First-principles data

| Crystal | Symmetry | Case | Theory | E_vac − E_F [eV] |
|---|---|---|---|---|
| MoSi2-type AlAu2(101) slab | - | d_slab = 6.2 Å | HISS | 4.6 |
| BiAu4Pd5(110) slab | P4/mmm, tetragonal | d_slab = 9.5 Å | HISS | 5.0 |
| Ga2RuSc6(10-10) slab | P-62m, hexagonal | d_slab = 19.8 Å | r2SCAN+SOC | 3.3 |
| Ga2ZnPdSc4 | - | (11-20) slab, roughly 9 Å in thickness, a {110} face of the cubic parent, outermost gallium substituted with tin | GGA-PBEsol | 4.2 |